## RbSbO2 in C2/c, holes
r²SCAN with spin–orbit coupling results
600 K Seebeck coefficient when doped to 1e+18 carriers per cubic centimeter: 785 uV/K
600 K Seebeck coefficient when doped to 1e+19 carriers per cubic centimeter: 587 uV/K
600 K Seebeck coefficient when doped to 1e+20 carriers per cubic centimeter: 388 uV/K
600 K Seebeck coefficient when doped to 1e+21 carriers per cubic centimeter: 188 uV/K

## tarbuttite (zinc hydroxyphosphate), holes
HSE06 with spin–orbit coupling results
600 K Seebeck coefficient when doped to 1e+18 carriers per cubic centimeter: 786 uV/K
600 K Seebeck coefficient when doped to 1e+19 carriers per cubic centimeter: 588 uV/K
600 K Seebeck coefficient when doped to 1e+20 carriers per cubic centimeter: 390 uV/K
600 K Seebeck coefficient when doped to 1e+21 carriers per cubic centimeter: 192 uV/K

## indium β-alumina (Al11InO17), electrons
r²SCAN with spin–orbit coupling results
600 K Seebeck coefficient when doped to 1e+18 carriers per cubic centimeter: -710 uV/K
600 K Seebeck coefficient when doped to 1e+19 carriers per cubic centimeter: -511 uV/K
600 K Seebeck coefficient when doped to 1e+20 carriers per cubic centimeter: -312 uV/K
600 K Seebeck coefficient when doped to 1e+21 carriers per cubic centimeter: -112 uV/K

## VTaO5 in P4/n, electrons
r²SCAN with spin–orbit coupling results
600 K Seebeck coefficient when doped to 1e+18 carriers per cubic centimeter: -664 uV/K
600 K Seebeck coefficient when doped to 1e+19 carriers per cubic centimeter: -466 uV/K
600 K Seebeck coefficient when doped to 1e+20 carriers per cubic centimeter: -271 uV/K
600 K Seebeck coefficient when doped to 1e+21 carriers per cubic centimeter: -95 uV/K

## CaB5O7F3 in Cmc21, holes
r²SCAN with spin–orbit coupling results
600 K Seebeck coefficient when doped to 1e+18 carriers per cubic centimeter: 767 uV/K
600 K Seebeck coefficient when doped to 1e+19 carriers per cubic centimeter: 569 uV/K
600 K Seebeck coefficient when doped to 1e+20 carriers per cubic centimeter: 372 uV/K
600 K Seebeck coefficient when doped to 1e+21 carriers per cubic centimeter: 181 uV/K

## monoclinic AlGaO3 in C2/m, electrons
HSE06 with spin–orbit coupling results
600 K Seebeck coefficient when doped to 1e+18 carriers per cubic centimeter: -448 uV/K
600 K Seebeck coefficient when doped to 1e+19 carriers per cubic centimeter: -255 uV/K
600 K Seebeck coefficient when doped to 1e+20 carriers per cubic centimeter: -94 uV/K

## bismuth(III) phosphate (BiPO4) in P21/m, electrons
r²SCAN with spin–orbit coupling results
600 K Seebeck coefficient when doped to 1e+18 carriers per cubic centimeter: -767 uV/K
600 K Seebeck coefficient when doped to 1e+19 carriers per cubic centimeter: -569 uV/K
600 K Seebeck coefficient when doped to 1e+20 carriers per cubic centimeter: -371 uV/K
600 K Seebeck coefficient when doped to 1e+21 carriers per cubic centimeter: -178 uV/K

## AlAgGeTe4 in I-4, holes
HSE06 with spin–orbit coupling results
600 K Seebeck coefficient when doped to 1e+18 carriers per cubic centimeter: 502 uV/K
600 K Seebeck coefficient when doped to 1e+19 carriers per cubic centimeter: 314 uV/K
600 K Seebeck coefficient when doped to 1e+20 carriers per cubic centimeter: 175 uV/K
600 K Seebeck coefficient when doped to 1e+21 carriers per cubic centimeter: 85 uV/K

## Cs2LiVO4 in Cmc21, electrons
HSE06 with spin–orbit coupling results
remark: The electrons are so heavy that they may hop rather than move in bands, which the calculation assumes
600 K Seebeck coefficient when doped to 1e+18 carriers per cubic centimeter: -784 uV/K
600 K Seebeck coefficient when doped to 1e+19 carriers per cubic centimeter: -586 uV/K
600 K Seebeck coefficient when doped to 1e+20 carriers per cubic centimeter: -388 uV/K
600 K Seebeck coefficient when doped to 1e+21 carriers per cubic centimeter: -190 uV/K

## Ba3MgGe2 in Ibam, electrons
HSE06 with spin–orbit coupling results
600 K Seebeck coefficient when doped to 1e+18 carriers per cubic centimeter: -355 uV/K
600 K Seebeck coefficient when doped to 1e+19 carriers per cubic centimeter: -289 uV/K
600 K Seebeck coefficient when doped to 1e+20 carriers per cubic centimeter: -147 uV/K
600 K Seebeck coefficient when doped to 1e+21 carriers per cubic centimeter: -90 uV/K

## Hf2Se3S in P-3m1, electrons
HSE06 with spin–orbit coupling results
600 K Seebeck coefficient when doped to 1e+18 carriers per cubic centimeter: -634 uV/K
600 K Seebeck coefficient when doped to 1e+19 carriers per cubic centimeter: -437 uV/K
600 K Seebeck coefficient when doped to 1e+20 carriers per cubic centimeter: -251 uV/K
600 K Seebeck coefficient when doped to 1e+21 carriers per cubic centimeter: -115 uV/K

## CdUO4 in Cmmm, holes
r²SCAN with spin–orbit coupling results
remark: The holes are so heavy that they may hop rather than move in bands, which the calculation assumes
600 K Seebeck coefficient when doped to 1e+18 carriers per cubic centimeter: 820 uV/K
600 K Seebeck coefficient when doped to 1e+19 carriers per cubic centimeter: 621 uV/K
600 K Seebeck coefficient when doped to 1e+20 carriers per cubic centimeter: 423 uV/K
600 K Seebeck coefficient when doped to 1e+21 carriers per cubic centimeter: 223 uV/K

## MgZrN2 in I41/amd, electrons
r²SCAN with spin–orbit coupling results
remark: The undoped crystal's own electrons and holes change the coefficient by 10 μV/K or more up to 10¹⁸ per cm³ at 900 K, and the second set's often at heavier doping and lower temperature too. Those values hang on the gap, and on giving electrons and holes the same relaxation time. r2SCAN usually makes a gap too narrow. HSE06 gives these bands a gap of 1.57 eV
600 K Seebeck coefficient when doped to 1e+18 carriers per cubic centimeter: -464 uV/K
600 K Seebeck coefficient when doped to 1e+19 carriers per cubic centimeter: -269 uV/K
600 K Seebeck coefficient when doped to 1e+20 carriers per cubic centimeter: -104 uV/K

## ordered GeTe0.75Se0.25 in R3m, holes
HSE06 with spin–orbit coupling results
600 K Seebeck coefficient when doped to 1e+18 carriers per cubic centimeter: 349 uV/K
600 K Seebeck coefficient when doped to 1e+19 carriers per cubic centimeter: 394 uV/K
600 K Seebeck coefficient when doped to 1e+20 carriers per cubic centimeter: 210 uV/K
600 K Seebeck coefficient when doped to 1e+21 carriers per cubic centimeter: 61 uV/K

## SnAlAgS4 in Imma, holes
HSE06 with spin–orbit coupling results
600 K Seebeck coefficient when doped to 1e+18 carriers per cubic centimeter: 752 uV/K
600 K Seebeck coefficient when doped to 1e+19 carriers per cubic centimeter: 554 uV/K
600 K Seebeck coefficient when doped to 1e+20 carriers per cubic centimeter: 356 uV/K
600 K Seebeck coefficient when doped to 1e+21 carriers per cubic centimeter: 164 uV/K

## HfZrO4 in P21, electrons
r²SCAN with spin–orbit coupling results
600 K Seebeck coefficient when doped to 1e+18 carriers per cubic centimeter: -807 uV/K
600 K Seebeck coefficient when doped to 1e+19 carriers per cubic centimeter: -609 uV/K
600 K Seebeck coefficient when doped to 1e+20 carriers per cubic centimeter: -411 uV/K
600 K Seebeck coefficient when doped to 1e+21 carriers per cubic centimeter: -219 uV/K